zircon-type HfSiO4, lanthanum-nitrogen pair (La_Hf–N_O), most stable geometry for each charge state; DFT-r2SCAN (remark: the supercell may bias an open shell's anisotropy; not checked against measurements); strain derivative of the formation energy in charge state 0 under tensile biaxial strain in the (001) plane: -413 meV/%; rate of change of the formation energy with uniaxial-stress tensile strain along [100], q = 0, lowest value over orientations: -219 meV/%; strain derivative of the defect formation energy for uniaxial stress along [100] (tensile strain positive), charge state 0, maximum over defect orientations: -173 meV/%
TaN (P-62m, no. 189), vacancy-mediated cobalt diffusion, substituting for Ta, as a complex with a vacant Ta site; RPBE on r2SCAN geometries (remark: not checked against measurements; may not be converged with the cell's size); solute–vacancy binding energy (positive = attractive): -0.27 eV
MgZn7Se8 (F-43m, no. 216), argon interstitial, ordered alloy; DFT-r2SCAN; dNN(Ar–Mg) at q = 0: 2.48 Å
the reaction SiH3CH3* → SiH2CH3* + H* on Si-terminated Mo3Si(110) precovered with 7.4 Br per nm², 1.35 nm² cell; r2SCAN+rVV10//rev-vdW-DF2 (remark: the same calculation in rev-vdW-DF2 missed its lab check on clean surfaces' barriers; the layer rearranges into a higher form than its reference, and a lower one may exist; it binds differently on the clean surface); ΔETS relative to the clean surface (gas-phase reference for both): 1.96 eV
α-cristobalite SiO2(101) slab with single (Q3) silanols at a coverage of 4.9 nm⁻², C atom (bonded to 2 H, N and C; one of 6 alike) of intact adsorbed Al(NEt2)3, surface concentration Γ = 0.61 nm⁻²; PBEsol ΔSCF on r2SCAN+rVV10 geometries (remark: its lab check passed, but had no case like this; at best metastable, as a reacted form is lower); C 1s binding energy (referenced to the vacuum level of the adsorbate-free surface, calibrated to one measured line): 290.77 eV
gas-phase reaction between SiH3N(CH3)2 and NH2 yielding SiH3N(CH2)(CH3) and NH3 by abstraction; ωB97X-D3(BJ); molar activation entropy from infinitely separated reactants along the doublet reaction path at 1 bar and 298 K: -130.1 J/(mol K); ΔE_ZPE (doublet TS minus separated reactants): -1.8 kJ/mol
zircon-type ZrSiO4, vacancy-hydrogen pair (V_O–H_i), charge 0, spin 1/2, about Cs symmetry, nucleus: Zr with 7 O at 2.14 to 2.29 Å, with the most spin; PBEsol on HSE06 geometries (remark: this charge is never the stable one); atomic spin population (Voronoi partitioning): 0.380 electrons
Ru (P63/mmc), cleavage through a sheet of Au on Ru sites in the (0001) plane, 3.95 Au per nm² or 1 per 4 primitive cells of the plane, neutral cell, cut between atomic planes 2.13 Å apart; PBEsol on rescaled r2SCAN geometries (remark: not checked against measurements); change in work of separation per Au solute atom vs. the undoped crystal, without surface relaxation: -1.58 eV; maximum traction under rigid separation (estimated at the r2SCAN peak-traction opening): 36.8 GPa; relative change in maximum cleavage stress with respect to the pristine crystal, estimated at the separation where the r²SCAN traction peaks: -12.6 %
monoclinic HfO2, sulfur-scandium pair (S_O–Sc_Hf), charge 0, spin 1/2, on the O site with 3 Hf at a mean 2.08 Å, about C1 symmetry, nucleus: Sc with 6 O at 2.06 to 2.39 Å and 1 S at 2.41 Å, part of the defect, 2.41 Å from the atom with the most spin; PBEsol on HSE06 geometries (remark: not checked against measurements; this charge is never the stable one); scandium-45 quadrupole coupling constant (QCC): 19.7 MHz
beta-Si3N4, carbon-titanium pair (C_Si–Ti_Si), charge -3, spin 1/2, about C1 symmetry, nucleus: Ti with 4 N at 1.91 to 2.07 Å, part of the defect and with the most spin; DD-PBE0 on HSE06 geometries (remark: transition-metal guests' couplings missed their lab check; much of the isotropic part may be the PAW potential's error; the orbital term is left out, and may be large); ⁴⁷Ti isotropic hyperfine coupling constant: 45.9 MHz
amorphous Ga-Zn oxide (Ga:Zn = 2:1), O atom (bonded to 4 Zn at 1.89 to 2.07 Å), defect-free, quenched sample 7; HSE06 on r2SCAN geometries (remark: such values missed their lab check; a learned potential made the glass); ¹⁷O quadrupolar coupling constant C_Q: -3.65 MHz
h-BN-like AlN with 8.33% Y substitution on the cation sublattice, layers constrained to be planar, in-plane lattice fixed to that of wurtzite (0001) at +3% biaxial strain, one Al44Y4N48 special quasirandom structure; r2SCAN+rVV10; ECN of Al: 4.0; mean Al bond length: 1.903 Å; ECN of Y: 4.8; mean Y bond length: 2.179 Å; ECN of N: 3.9; mean N bond length: 1.911 Å
clean AlN(10-10) surface, ordered monolayer of the carboxylic acid C5H10O2 (R-COOH → RCOO* + H*, R = butyl, H* on a surface anion), 2-molecule cell, 4.32 molecules/nm²; rev-vdW-DF2 (remark: this kind of calculation missed its lab check; such tilts were far too large); average tail tilt angle from the surface normal: 31.5 °
bare GaN(10-10), band of the skeletal bend at N bonded to two C and Ga (mixed with the Ga-N stretch of N bonded to two C and Ga; skeletal bend at Ga bonded to four N; one mode per cell) at the reacting site after the step SiMe3(NMe2) → SiMe3* + NMe2*, A_cell = 1.0 nm²; DFT-PBEsol (remark: not checked against measurements; the product may have lower forms); infrared intensity per cell for polarization perpendicular to the surface: 4.2 km/mol
non-crystalline In-Ga oxide of metal composition In:Ga = 1:5, O atom (bonded to 3 Ga; 2.88 Å from the defect) at interstitial H (charge +1; as a hydroxyl; nearest metals Ga at 2.3 Å, Ga at 2.5 Å, In at 2.5 Å, Ga at 2.6 Å and Ga at 3.0 Å); DFT-r2SCAN (remark: such values missed their lab check; a learned potential made the glass); ¹⁷O quadrupolar coupling constant C_Q: 5.58 MHz; quadrupole asymmetry parameter η: 0.32
w-Al0.67Sc0.33N(0001) capacitor (Mo(110) electrodes, shorted, V = 0), 8 cation planes thick, ordered alloy with zigzag chains of the rarer cation, bcc Mo strained to fit the film, single domain, with Si in place of all the outermost cations at its top interface, at the bottom electrode; r2SCAN+rVV10 (remark: this method missed its lab check; an interface reacted; includes any change in the interface's bonding); change in electron barrier height on polarisation reversal (pointing away from the electrode minus towards it): -0.32 eV; effective electrode screening length (λ_eff): -0.013 Å
monoclinic Ga2O3, zirconium-vacancy pair (Zr_Ga–V_Ga), on Ga bonded to 4 O at 1.84 Å on average and Ga bonded to 4 O at 1.84 Å on average, magnetization 1 μB per cell at charge -1 and 0 μB per cell at charge -2, not the lowest-energy form at charge -1; DD-r2SCAN (remark: it has rearranged away from the named sites; one charge is never the lowest (negative U); such values missed their lab check); Eem for electron capture at q = -1 (vertical, if radiative): 1.79 eV; vertical excitation energy from the defect level to the CBM, initial charge state -2: 4.61 eV
hydroxylated monoclinic ZrO2(-111), with 4.5 bridging OH per nm², Cl atom (bonded to Si; accepting an H bond from O) of intact adsorbed Si2Cl6, coverage 0.75 per nm²; r2SCAN ΔSCF on r2SCAN+rVV10 geometries (remark: its lab check passed, but had no case like this; partly dissociated, with a bond stretched by over 18%; a bond of the surface opens); Cl 2p3/2 binding energy (referenced to the vacuum level of the adsorbate-free surface, calibrated to one measured line): 202.99 eV
uncovered (110) face of molybdenum, Ti atom (in Br4Ti; bonded to 4 Br, and to 4 Mo of the surface) of reacted TiBr4 (split into Br2Ti (on Mo) and 2 × Br (on Mo)), surface concentration Γ = 0.89 nm⁻²; PBEsol ΔSCF on r2SCAN+rVV10 geometries (remark: not checked against measurements; other products may be lower; less sure for a transition metal in a compound); XPS chemical shift of Ti 2p3/2 vs. Ti bonded to 4 Br in TiBr4(g) (adsorbate-free surface work function added): -4.84 eV
hexagonal La2O3, aluminum-nitrogen pair (Al_La–N_O), charge 0, spin 1/2, on the O site with 6 La at a mean 2.73 Å, about Cs symmetry, nucleus: N with 5 La at 2.43 to 2.75 Å, part of the defect and with the most spin; PBEsol on HSE06 geometries (remark: this charge is never the stable one); isotropic hyperfine parameter A_iso of ¹⁴N: 15.4 MHz; nitrogen-14 anisotropic hyperfine parameter (A∥ − a)/2: 34.0 MHz; ¹⁴N NQCC: 5.38 MHz; atomic spin population (Voronoi partitioning): 0.827 electrons
alpha-Al2O3 (R-3c), Cl on O's site next to Y on Al's site, in its lowest form at each charge; DFT-HSE06 (remark: the supercell may bias an open shell's anisotropy; not checked against measurements); shift of the defect formation energy on -1.5% hydrostatic volume change, q = +2, Fermi level pinned at the valence band maximum: 597 meV; shift of the defect formation energy on +1.5% hydrostatic volume change, q = +2, Fermi level pinned at the valence band maximum: -586 meV; formation energy at -2% (001) biaxial strain relative to the unstrained crystal, charge state +2, Fermi level at the valence band maximum: 1531 meV; formation energy at +2% (001) biaxial strain relative to the unstrained crystal, charge state +2, Fermi level at the valence band maximum: -1110 meV; formation energy at -1% strain under [100] uniaxial stress relative to the unstrained crystal, charge state +2, energetically most favourable orientation, Fermi level at the valence band maximum: 218 meV; formation energy at +1% strain under [100] uniaxial stress relative to the unstrained crystal, charge state +2, energetically most favourable orientation, Fermi level at the valence band maximum: -212 meV
MgO (Fm-3m, no. 225), substitutional osmium on the magnesium site, charge +2, spin 1, about D4h symmetry, nucleus: Os with 6 O at 1.98 to 2.05 Å, part of the defect and with the most spin; PBEsol on HSE06 geometries; atomic spin population (Voronoi partitioning): 1.345 electrons
elementary step Ru(CO)4* ⟶ Ru(CO)3* + CO* on RuAl(100) (Al termination) precovered with 7.4 CO/nm², lateral cell area: 1.07 nm²; optB88-vdW//rev-vdW-DF2 (remark: the same calculation in rev-vdW-DF2 missed its lab check on clean surfaces' barriers); apparent activation barrier, referenced to the gas-phase reactant: -2.40 eV; ΔETS relative to the clean surface (gas-phase reference for both): 0.68 eV
non-crystalline In-Ga oxide of metal composition In:Ga = 2:1, O atom (bonded to 2 In and 1 Ga; 2.87 Å from the defect) at an O vacancy (charge +2; the missing O was bonded to 3 In; nearest metals In at 2.3 Å, In at 2.6 Å, Ga at 2.9 Å, In at 3.3 Å and Ga at 3.4 Å); DFT-r2SCAN (remark: not checked against measurements; a learned potential made the glass; without the cell's charged background, about 0.2 eV higher per unit of positive charge; with the core hole its sign may differ); initial-state chemical shift of the O 1s binding energy from its mean in the defect-free film: 0.10 eV; initial-state chemical shift of the O 1s XPS binding energy from the same atom's defect-free value: 0.39 eV